Computed values

Calculations on KLaHf2O6 (space group I-42m) with r2SCAN meta-GGA yield a reciprocal of the direction-averaged inverse hole effective mass of 1.306 m_e. With PBE+D3(BJ), we obtain for Sn3S5Se (space group P3m1) ((0001) biaxial strain, ε = -1.5%) a theoretical direct band gap of 1.215 eV.